Simulation summary

Crystal & Symmetry & Case & Functional & Result \\
\hline
Na3CoF6 & P21/c & - & r2SCAN & net moment 0.40 μB per atom \\
Ta2NbN3 & P3 & - & SevenNet-0 (machine-learned potential) & bulk modulus 292 GPa \\
GeSi$_{2}$N$_{4}$ & Pm, monoclinic & (001)-plane biaxial strain: -1.5% & MACE-MPA-0 (machine-learned potential) & energy relative to the unstrained cell 6.452 meV/atom; mean in-plane stress, positive in tension -6.254 GPa \\
Ta$_{3}$NbN$_{4}$ & C2, monoclinic & - & PBEsol & hole mass (harmonic mean over directions) 0.168 m_e \\